Simulation summary

We ran r2SCAN+rVV10 on rescaled rev-vdW-DF2 geometries on nitrogen interstitial in the subsurface region of IrSi(011) (Si-terminated) (axes b < a < c, 1.3 N atoms/nm², most stable site 2.15 to 4.3 Å deep) (remark: the same calculation in rev-vdW-DF2 missed its lab check on pure metals; a whole plane shifted sideways, so it may depend on the slab's size) and found that its absorption energy (N taken from gaseous NH3 minus 3/2 H2, negative if exothermic) is 2.68 eV and its energy relative to N on the surface is 1.02 eV.
When interstitial P in the subsurface of Si-terminated tetragonal MoSi2(112) (1.2 P atoms/nm², most stable site 2.15 to 4.3 Å deep) is calculated with BEEF-vdW on rescaled rev-vdW-DF2 geometries (remark: the same calculation in rev-vdW-DF2 missed its lab check on pure metals; metastable, as a structure with a displaced host atom lies over 1 eV lower), the absorption energy (P taken from gaseous PH3 minus 3/2 H2, negative if exothermic) is 4.93 eV and the energy relative to P on the surface is 5.93 eV.
We ran RPBE on rescaled rev-vdW-DF2 geometries on subsurface interstitial H under the stepped Ru(10-15) surface (1.0 H atoms/nm², most stable site up to 2.15 Å deep) (remark: the same calculation in rev-vdW-DF2 missed its lab check on pure metals) and found that its absorption energy (H taken from gaseous ½ H2, negative if exothermic) is 0.45 eV and its energy relative to H on the surface is 0.98 eV.
We ran RPBE on rescaled rev-vdW-DF2 geometries on interstitial nitrogen just below the copper (100) surface (1.7 N atoms/nm², most stable site up to 2.15 Å deep) (remark: the same calculation in rev-vdW-DF2 missed its lab check on pure metals) and found that its absorption energy (N taken from gaseous NH3 minus 3/2 H2, negative if exothermic) is 3.50 eV and its energy relative to N on the surface is 1.72 eV.
We ran rev-vdW-DF2 on interstitial oxygen just below the platinum (111) surface (2.1 O atoms/nm², most stable site up to 2.15 Å deep) (remark: this method missed its lab check on pure metals) and found that its absorption energy (O taken from gaseous H2O minus H2, negative if exothermic) is 3.71 eV and its energy relative to O on the surface is 2.64 eV.
We ran rev-vdW-DF2 on subsurface interstitial O under the Si-terminated C54-TiSi2(111) surface (axes a < b < c, 1.5 O atoms/nm², most stable site up to 2.15 Å deep) (remark: this method missed its lab check on pure metals; the clean surface is partly reconstructed) and found that its absorption energy (O taken from gaseous H2O minus H2, negative if exothermic) is 0.50 eV and its energy relative to O on the surface is 1.66 eV.
We ran rev-vdW-DF2 on subsurface interstitial C under the stepped Mo(321) surface (1.8 C atoms/nm², most stable site up to 2.15 Å deep) (remark: this method missed its lab check on pure metals) and found that its absorption energy (C taken from gaseous CH4 minus 2 H2, negative if exothermic) is 1.69 eV and its energy relative to C on the surface is 0.70 eV.
When O absorbed interstitially just beneath the NiSi(111) surface with Ni/Si termination (axes b < a < c, 1.3 O atoms/nm², most stable site 2.15 to 4.3 Å deep) is calculated with r2SCAN+rVV10 on rescaled rev-vdW-DF2 geometries (remark: the same calculation in rev-vdW-DF2 missed its lab check on pure metals), the absorption energy (O taken from gaseous H2O minus H2, negative if exothermic) is 1.83 eV and the energy relative to O on the surface is 3.29 eV.
We ran BEEF-vdW on rescaled rev-vdW-DF2 geometries on carbon interstitial in the subsurface region of TaSi2(10-12) (Si-terminated) (1.0 C atoms/nm², most stable site 2.15 to 4.3 Å deep) (remark: the same calculation in rev-vdW-DF2 missed its lab check on pure metals) and found that its absorption energy (C taken from gaseous CH4 minus 2 H2, negative if exothermic) is 4.30 eV and its energy relative to C on the surface is 2.34 eV.
When interstitial carbon just below the palladium (100) surface (1.6 C atoms/nm², most stable site 2.15 to 4.3 Å deep) is calculated with BEEF-vdW on rescaled rev-vdW-DF2 geometries (remark: the same calculation in rev-vdW-DF2 missed its lab check on pure metals), the absorption energy (C taken from gaseous CH4 minus 2 H2, negative if exothermic) is 1.61 eV and the energy relative to C on the surface is 0.49 eV.
When interstitial phosphorus just below the aluminum (111) surface (2.0 P atoms/nm², most stable site 2.15 to 4.3 Å deep) is calculated with BEEF-vdW on rescaled rev-vdW-DF2 geometries (remark: the same calculation in rev-vdW-DF2 missed its lab check on pure metals; a host atom moved far off its site; metastable, as a structure with a displaced host atom lies lower), the absorption energy (P taken from gaseous PH3 minus 3/2 H2, negative if exothermic) is 1.34 eV and the energy relative to P on the surface is 2.31 eV.
When subsurface interstitial O under the Si-terminated NbSi2(10-12) surface (1.0 O atoms/nm², most stable site 2.15 to 4.3 Å deep) is calculated with r2SCAN+rVV10 on rescaled rev-vdW-DF2 geometries (remark: the same calculation in rev-vdW-DF2 missed its lab check on pure metals), the absorption energy (O taken from gaseous H2O minus H2, negative if exothermic) is 1.27 eV and the energy relative to O on the surface is 2.86 eV.
When subsurface interstitial S under the Al-terminated RuAl(100) surface (1.4 S atoms/nm², most stable site up to 2.15 Å deep) is calculated with RPBE on rescaled rev-vdW-DF2 geometries (remark: the same calculation in rev-vdW-DF2 missed its lab check on pure metals; a host atom moved far off its site; metastable, as a structure with a displaced host atom lies over 1 eV lower), the absorption energy (S taken from gaseous H2S minus H2, negative if exothermic) is 2.77 eV and the energy relative to S on the surface is 4.20 eV.
We ran r2SCAN+rVV10 on rescaled rev-vdW-DF2 geometries on C absorbed interstitially just beneath the CoSi(100) surface with Co/Si termination (1.3 C atoms/nm², most stable site up to 2.15 Å deep) (remark: the same calculation in rev-vdW-DF2 missed its lab check on pure metals; the slab may have a lower magnetic state; the clean slab may be magnetic) and found that its absorption energy (C taken from gaseous CH4 minus 2 H2, negative if exothermic) is 3.63 eV.
We ran rev-vdW-DF2 on subsurface interstitial C under the Ru/Si-terminated CsCl-type RuSi(110) surface (1.4 C atoms/nm², most stable site up to 2.15 Å deep) (remark: this method missed its lab check on pure metals) and found that its absorption energy (C taken from gaseous CH4 minus 2 H2, negative if exothermic) is 3.11 eV and its energy relative to C on the surface is 0.84 eV.
We ran rev-vdW-DF2 on F absorbed interstitially just beneath the NiAl(110) surface with Al/Ni termination (1.4 F atoms/nm², most stable site 2.15 to 4.3 Å deep) (remark: this method missed its lab check on pure metals) and found that its absorption energy (F taken from gaseous HF minus ½ H2, negative if exothermic) is 2.35 eV.